Computed values

At the HSE06 level, CsInBr3 (space group No. 14) shows a calculated smallest direct gap of 1.96 eV.
At the r²SCAN+U level, K2MnCl4 (space group No. 24) shows a calculated smallest direct gap of 4.27 eV.
According to r2SCAN, PbSb2F12 (space group P-3) has a calculated smallest direct gap of 5.53 eV.
According to r²SCAN+U+rVV10, montroseite VO(OH) has a calculated smallest direct gap of 0.80 eV.
According to HSE06, CsTlHfO3 (space group P4/nmm) has a calculated smallest direct gap of 3.71 eV and a density of 7.52 g/cm^3.
At the r²SCAN+D4 level, AlGe2I7 (space group No. 157) shows a calculated smallest direct gap of 2.61 eV.
At the PBE level, trirutile LiTaWO6 shows a calculated smallest direct gap of 2.95 eV.
At the PBE level, spinel MnIn2O4 shows a calculated smallest direct gap of 0.18 eV.
At the HSEsol level, K2HgSnS4 (space group No. 121) shows a calculated smallest direct gap of 2.96 eV, a density of 4.36 g/cm^3 and a formation energy with respect to competing phases of -4 meV/atom.
At the r²SCAN0 level, BeCO3 (space group No. 39) shows a calculated smallest direct gap of 9.38 eV, a density of 2.26 g/cm^3 and a formation energy with respect to competing phases of 11 meV/atom.
According to HSE06, BaFeO2F (space group No. 123) has a calculated smallest direct gap of 2.90 eV.
At the HSE06 level, hexagonal LiMnBO3 shows a calculated smallest direct gap of 4.17 eV.
At the PBE level, Sc5Re2O12 (space group No. 12) shows a calculated smallest direct gap of 0.29 eV.
According to HSE06, HgBeF4 (space group No. 70) has a calculated smallest direct gap of 5.22 eV.
According to r2SCAN, MnZn2As2 (space group No. 115) has a calculated smallest direct gap of 0.75 eV.
At the HSE06 level, elpasolite Rb2NaYF6 (space group Fm-3m) shows a calculated smallest direct gap of 8.84 eV.
According to HSE06, PbBrCl (space group No. 189) has a calculated smallest direct gap of 3.62 eV.
At the HSE06 level, K2CuAlSb2 (space group No. 72) shows a calculated smallest direct gap of 0.43 eV.
At the r²SCAN+U+rVV10 level, Fe2OCl4 (space group No. 36) shows a calculated smallest direct gap of 2.48 eV.
At the r2SCAN level, Cs3CuO3 (space group No. 176) shows a calculated smallest direct gap of 0.95 eV.
According to r²SCAN+U, Cs2CuFeF6 (space group No. 225) has a calculated smallest direct gap of 0.73 eV.
At the HSE06 level, Li4GeO4 (space group No. 215) shows a calculated smallest direct gap of 6.11 eV.
According to HSE06, K2PtF4 (space group No. 123) has a calculated smallest direct gap of 3.67 eV.
At the HSE06 level, Ti2SnS5 (space group C2/m) shows a calculated smallest direct gap of 0.90 eV.